{"compound": "substitutional Pt on the Zr site in amorphous Ru50Zr50", "system": "sample mean, one value per site", "method": "RPBE on r2SCAN geometries", "remark": "not checked against measurements; a learned potential made the glass; some hops end in hardly any well; only 1 site gave a value; sites were chosen for an easy hop of the host's atom", "activation barrier for a jump into an adjacent vacant Zr site [eV]": 0.43}